According to LAK on r2SCAN geometries, a Ga atom (bonded to 6 O; 3.02 Å from the defect) at interstitial H (charge -1; as H on metal; nearest metals Ga at 1.6 Å, Ga at 2.6 Å, In at 2.7 Å, Zn at 2.9 Å and Ga at 3.0 Å) in amorphous InGaZnO4 (remark: such values missed their lab check; a learned potential made the glass; usually not the lowest form at this charge; the sign means little, as η is near 1) has a ⁷¹Ga QCC (C_Q) of 8.8 MHz.
According to HSE06-D3//r2SCAN+rVV10, MeSO3H adsorbed on amorphous SiO2 with 4.1 F per nm² (coverage 0.69 per nm², intact) (remark: not checked against measurements; one small patch, and a learned potential made the glass; the surface is metastable, as it has a lower form) has a ΔE$_{ads}$ (negative means binding) of -0.72 eV.